Crystal  Space group  Functional  Remark  Result
ZnCo2SbO6  P1  HSE06 hybrid DFT  In HSE06's run a moment on Co fell from 1.95 to 0.01 μB. In many like cases that we examined, a state that kept its moment lay lower in HSE06, so this gap may be a higher state's, and far off  computed direct band gap 3.23 eV; computed Eg^SOC 3.14 eV
tetragonal SrYSb  I4/mmm  r2SCAN+rVV10  -  ρλ along the worst axis 129 ×10⁻¹⁶ Ω m²; spin polarization P of the electric current 43 %
orthorhombic Fr3IO5  Cmcm  r2SCAN meta-GGA  -  main component Vzz of the EFG tensor at I -4.56 ×10²¹ V/m²; iodine electric field gradient (EFG) asymmetry parameter 0.48; size of the I NMR quadrupolar coupling CQ 75.8 MHz; highest I NQR frequency 21.8 MHz
monoclinic K2Mn2C12O12·2H2O  P21/c  r2SCAN+rVV10  -  size of the Mn NMR quadrupolar coupling CQ 32.3 MHz; highest Mn NQR frequency 9.27 MHz